Calculated properties

Q: What does BLYP+U give for VAlO₄ [No. 216] (-1% biaxial strain parallel to (001))?
A: The lowest zone-centre optic mode frequency (negative when imaginary) is -30.99 cm⁻¹.

Task: estimate the MACE-MPA-0 (machine-learned potential) result for AgNi5 [Pmmm].
Answer: lowest zone-centre optic mode frequency (negative when imaginary) 97.91 cm⁻¹

Task: estimate the GAM result for IrTi [No. 123].
Answer: lowest zone-centre optic mode frequency (negative when imaginary) 228.9 cm⁻¹

Q: What does r²SCAN+D3(BJ)-ATM give for ordered In₀.₂₅Al₀.₇₅As [No. 25]?
A: The lowest zone-centre optic mode frequency (negative when imaginary) is 64.16 cm⁻¹, the direction-averaged optical dielectric constant is 8.914 and the n_∞ (orientational average) is 2.986.

Task: estimate the GGA-PBEsol result for PbBaC₄N₄S₄ [No. 5].
Answer: lowest zone-centre optic mode frequency (negative when imaginary) 23.24 cm⁻¹

Q: What does r²SCAN give for V5Au [Cmmm]?
A: The lowest zone-centre optic mode frequency (negative when imaginary) is 118.7 cm⁻¹.

Q: What does MACE-MPA-0 (machine-learned potential) give for CuV₇ [No. 229]?
A: The lowest zone-centre optic mode frequency (negative when imaginary) is 110.0 cm⁻¹.

Q: What does r²SCAN give for Ba2RuAlO6 [Fm-3m] (+1.5% shear strain between [110] and [001]) (remark: not the ground state)?
A: The lowest zone-centre optic mode frequency (negative when imaginary) is 139.0 cm⁻¹.

Task: estimate the MACE-MPA-0 (machine-learned potential) result for ordered Hf₁.₅Zr₀.₅Al [No. 164].
Answer: lowest zone-centre optic mode frequency (negative when imaginary) 69.36 cm⁻¹

Q: What does r²SCAN give for ordered Si₁.₅Ge₀.₅C₃ [No. 8] (-0.75% biaxial strain parallel to (100))?
A: The lowest zone-centre optic mode frequency (negative when imaginary) is 172.2 cm⁻¹.

Q: What does PET-OMat-S (machine-learned potential) give for Cu2ZnPbSe4 [I-4] (at 6 GPa)?
A: The lowest zone-centre optic mode frequency (negative when imaginary) is 47.09 cm⁻¹.

Task: estimate the MACE-MPA-0 (machine-learned potential) result for Li2GeMoN4 [I-4].
Answer: lowest zone-centre optic mode frequency (negative when imaginary) 194.4 cm⁻¹